DFT results

RbNbO(SO4)2 (space group Pnma) was studied in r²SCAN, where its ΔH_f equals -2.0 eV atom⁻¹.